Calculations on Mg2Hg2S3Se [R3m] (-3% biaxial strain in the (11-20) plane, other dimensions held) with HSE yield a calculated energy gap of 1.20 eV.

With HSE, we obtain for Sr2LaNbO6 [C2/m, #12] a density of 5.537 g/cm3, an avg. NN distance r_NN of 2.135 angstrom, an a-axis lattice constant of 10.18 angstrom, a unit-cell parameter b of 5.965 angstrom, a c-axis lattice parameter of 5.996 angstrom and a lattice angle β of the conventional cell of 124.1 deg.

Calculations on K2PtF4 [P4/mmm, #123] with rVV10 (remark: doubtful) yield a harmonic average of the effective mass of holes over crystal directions of 0.877 mₑ.

With AM05, we obtain for trimanganese silicide (Mn3Si) [Fm-3m, #225] (under uniaxial strain of -2.4% in the [001] direction) a magnetic moment per atom of 0.29 Bohr magnetons per atom.